Computed values

RuMnYGe2 (F222) / HSE12 / net magnetic moment μ: 0.66 μB per atom
NaAlP2Se3S3 (P1) / r²SCAN+D3(BJ) / V/N: 22.4 Å³ per atom
AgLaMg4 (P4/mmm) / HISS (remark: doubtful) / average DOS within approximately ±0.2 eV of the Fermi level: 0.425 states/eV per atom
In3Al2P5 (R3m) / DFT (PBEsol) (remark: doubtful) / electron band mass: 0.37 m₀
NiMo3Ta2 (R-3m) / DFT (r2SCAN) (remark: doubtful) / ab-plane electron-phonon resistivity at room temperature: 72.69 μΩ·cm / c-axis electron-phonon resistivity at room temperature: 94.80 μΩ·cm / electron-phonon mass enhancement parameter λ: 1.058 / electronic mean free path ℓ at room temperature: 1.369 nm
Ca4SrO5 (C2/m) / MACE-MPA-0 (machine-learned potential) / V/N: 14.8 Å³ per atom
barium hexafluoronickelate(IV) (R-3m), +1% uniaxial strain parallel to [1-100] / DFT (r2SCAN) / ΔE vs. the undeformed cell: 0.295 meV/atom / uniaxial stress σ (positive in tension): 0.668 GPa
Na2HgS2 (I4/mmm), on the lattice of Na2HgSe2 / N12 / computed VBM–CBM gap: 1.62 eV
TeSeO6 (R-3), +1.2% uniaxial strain parallel to [0001] / DFT (PBEsol) / computed direct band gap: 1.075 eV
RbNaTe (F-43m) / WC / formation energy: -0.96 eV per atom
Zn3Co6Si2Ge (Cmmm) / HSE12 / V/N: 10.9 Å³ per atom
cobalt monosilicide (Immm) / HISS / computed VBM–CBM gap: 0.00 eV
SnThTl2S4 (P2/m) / DFT (PBEsol) / electron band mass: 0.33 m₀
CoCrLa2O6 (R-3) / DFT (PBEsol) (remark: doubtful) / polycrystalline transverse sound velocity: 3.430 km/s / Debye temperature derived from elastic moduli: 512.6 K
CoTa2 (I4/mcm) / hybrid DFT (HSE06) / computed VBM–CBM gap: 0.00 eV [measured: band gap = 0 eV (C16, a metal, no gap)]
AgIrCo (I4mm), keeping the CoNiAg lattice / DFT (r2SCAN) / net magnetic moment μ: 0.80 μB per atom
CuIrLaCa (P3m1) / PET-OMat-S (machine-learned potential) / shear modulus (VRH average): 23.13 GPa / VRH Young's modulus: 61.67 GPa / elastic tensor component C11: 90.23 GPa / elastic tensor component C12: 45.58 GPa / elastic tensor component C13: 42.68 GPa / elastic tensor component C33: 115.2 GPa
CoTlSi (P21/m) / MACE-MPA-0 (machine-learned potential) / V/N: 17.4 Å³ per atom
L10 PtV, biaxially strained by +4.5% in the (100) plane / SCAN / average DOS within approximately ±0.2 eV of the Fermi level: 0.651 states/eV per atom / average Fermi velocity: 4.789 10⁵ m/s / ΔE vs. the undeformed cell: 101.2 meV/atom / average of the two in-plane principal stresses (tension taken as positive): 25.05 GPa
ScMnRuSi2 (I-4m2) / DFT (PBEsol) (remark: doubtful: it relaxed to a cell whose proportions differ from the given one's by over 8%) / net magnetic moment μ: 0.53 μB per atom
MoNbSe2Te2 (P3m1) / DFT (r2SCAN) / net magnetic moment μ: 0.00 μB per atom
Al2Na2S3Te (C2) / r²SCAN+D3(BJ) / computed VBM–CBM gap: 3.68 eV
ZnSe (Fm-3m), +2% biaxial strain in the (001) plane / DFT (r2SCAN) / lowest ω_opt(Γ) (< 0 if imaginary): -63.74 1/cm
HfZrTi2Si4 (Pm) / hybrid DFT (HSE06) / V/N: 15.9 Å³ per atom